First-principles data

Crystal & Theory & Remark & Cahill-Watson-Pohl minimum thermal conductivity at room temperature [W/mK] & Cahill–Pohl κ$_{min}$(T → ∞) [W/mK] & Longitudinal speed of sound [km/s] & Transverse sound velocity [km/s] \\
\hline
amorphous Ta64Nb27Si9 oxide & r²SCAN+rVV10 & a learned potential made the glass & 0.78 & 0.85 & 4.16 & 2.33 \\
(Y$_{2}$O$_{3}$)$_{0.274}$(ZrO$_{2}$)$_{0.548}$(HfO$_{2}$)$_{0.178}$ glass & r²SCAN+rVV10 & a learned potential made the glass & 1.0 & 1.2 & 5.65 & 2.91 \\